DFT results

[r²SCAN] InGaZnO₄ in the amorphous state, O atom (bonded to 1 In, 2 Ga and 1 Zn; 2.64 Å from the defect) at an O vacancy holding two H (charge 0; as two H on metals; the missing O was bonded to 1 In, 1 Ga and 1 Zn; nearest metals Ga at 1.9 Å, Zn at 2.3 Å, In at 2.5 Å, Ga at 2.8 Å and Ga at 3.1 Å) (remark: such values missed their lab check; a learned potential made the glass; includes a lasting rearrangement of the glass): quadrupole coupling C_Q of ¹⁷O = 2.80 MHz, field-gradient asymmetry η = 0.78